First-principles data

Q: What does HSE06-D3(BJ)//r2SCAN+rVV10 with a CCSD(T) cluster correction give for the etch step (*O)2SiF2 + H2O(g) + H2O(g) → (*O)SiF2(OH) + *OH + H2O(g) (H2O breaking the Si-O back bond, with a second H2O as the proton's relay; once the site has reacted with 1 HF) on OH-terminated amorphous SiO2 (4.1 OH nm⁻²) (Si center, neighbors before reaction F (1.57 Å), F (1.58 Å), O (1.60 Å) and O (1.61 Å), scission of the 1.61 Å bond, 1.45 nm² cell) (remark: r2SCAN+rVV10 missed its lab check on barriers; one patch of a glass that a learned potential made; one site of one small amorphous model; the surface is metastable, as it has a lower form)?
A: The energy barrier from the adsorbed reactants to the transition state is 1.15 eV, the transition-state energy minus the sum of the isolated reactant energies is -0.21 eV and the effective barrier (largest energy rise from an earlier to a later state along the pathway, including desorption) is 1.15 eV.

Q: What does RPBE//r2SCAN+rVV10 give for the reaction Si-H* + AlCl3 → Si-AlCl2* + HCl (ligand exchange on a hydrogen-ended surface) on Si(100)-(2×1), with one H on each dimer atom (1.18 nm² cell) (remark: not checked against measurements)?
A: The activation barrier from the adsorbed state is 1.44 eV, the ΔE‡ measured from the infinitely separated reactants is 1.50 eV, the reverse activation barrier measured from the adsorbed final state is 0.41 eV and the overall reaction barrier, maximum energy rise from any state to a subsequent state, including product desorption is 1.50 eV.